At the r²SCAN on HSE06 geometries level, the point defect F_O in sapphire (aluminum oxide) (charge 0, spin 1/2, about C2 symmetry, nucleus: F with 2 Al at 1.78 Å, part of the defect, 2.5 Å from the atom with the most spin) (remark: this charge is never the stable one; in a test radical the isotropic part was over 25% off the all-electron value) shows an isotropic ¹⁹F hyperfine coupling a of 2063 MHz and an axial ¹⁹F hyperfine coupling b (A∥ = a + 2b) of 128 MHz.
According to DFT-HSE06, F_O-Vac_Si in sinoite (disilicon dinitride oxide) (charge -1, spin 1, about C1 symmetry, nucleus: F with 1 Si at 1.58 Å, part of the defect, 3.01 Å from the atom with the most spin) (remark: in a test radical the isotropic part was over 25% off the all-electron value) has an isotropic ¹⁹F hyperfine coupling a of -5.95 MHz and an axial ¹⁹F hyperfine coupling b (A∥ = a + 2b) of 2.09 MHz.
At the PBEsol on HSE06 geometries level, C on O's site next to interstitial F in monoclinic HfO2 [P21/c] (charge 0, spin 1/2, on the O site with 3 Hf at a mean 2.08 Å, about C1 symmetry, nucleus: F with 3 Hf at 2.17 to 2.45 Å and 1 O at 2.48 Å, part of the defect, 2.53 Å from the atom with the most spin) (remark: a lower, rearranged state exists; in a test radical the isotropic part was over 25% off the all-electron value) shows an isotropic ¹⁹F hyperfine coupling a of 151 MHz and an axial ¹⁹F hyperfine coupling b (A∥ = a + 2b) of 38.0 MHz.
According to DD-PBE0 on HSE06 geometries, a vacancy of Ge next to interstitial F in zinc-blende SiGe [F-43m] (an ordered alloy, charge -2, spin 1/2, about Cs symmetry, nucleus: F with 1 Si at 1.62 Å, part of the defect, 2.77 Å from the atom with the most spin) (remark: rough, as it's sensitive to the k-mesh) has an isotropic ¹⁹F hyperfine coupling a of 0.37 MHz and an axial ¹⁹F hyperfine coupling b (A∥ = a + 2b) of 10.8 MHz.
According to DD-PBE0 on HSE06 geometries, Pt_Si-Fᵢ in Si (silicon) (charge 0, spin 1/2, about Cs symmetry, nucleus: F with 2 Si at 1.72 to 1.85 Å, part of the defect, 3.04 Å from the atom with the most spin) (remark: sensitive to the k-mesh; rough, as it's sensitive to the k-mesh) has an isotropic ¹⁹F hyperfine coupling a of -18.8 MHz and an axial ¹⁹F hyperfine coupling b (A∥ = a + 2b) of 0.55 MHz.
According to r²SCAN on HSE06 geometries, O on C's site next to interstitial F in 4H-SiC [P63mc] (4H polytype, charge 0, spin 1/2, on the quasi-cubic site of C, about Cs symmetry, nucleus: F with 2 Si at 1.67 to 1.98 Å, part of the defect, 1.98 Å from the atom with the most spin) (remark: in a test radical the isotropic part was over 25% off the all-electron value) has an isotropic ¹⁹F hyperfine coupling a of 468 MHz and an axial ¹⁹F hyperfine coupling b (A∥ = a + 2b) of 8.82 MHz.
At the PBEsol on HSE06 geometries level, F_O-Vac_Zn in ZnO (zinc(II) oxide) (charge +1, spin 1, about Cs symmetry, nucleus: F with 3 Zn at 2.05 to 2.06 Å, part of the defect, 3.61 Å from the atom with the most spin) (remark: in a test radical the isotropic part was over 25% off the all-electron value) shows an isotropic ¹⁹F hyperfine coupling a of -1.23 MHz and an axial ¹⁹F hyperfine coupling b (A∥ = a + 2b) of 1.23 MHz.
According to PBEsol on HSE06 geometries, F on O's site next to interstitial H in monoclinic ZrO2 [P21/c] (charge +1, spin 1/2, on the O site with 3 Zr at a mean 2.09 Å, about C1 symmetry, nucleus: F with 3 Zr at 2.21 to 2.29 Å, 1 H at 2.31 Å and 1 O at 2.49 Å, part of the defect, 2.23 Å from the atom with the most spin) (remark: this charge is never the stable one; in a test radical the isotropic part was over 25% off the all-electron value) has an isotropic ¹⁹F hyperfine coupling a of -2.21 MHz and an axial ¹⁹F hyperfine coupling b (A∥ = a + 2b) of 3.23 MHz.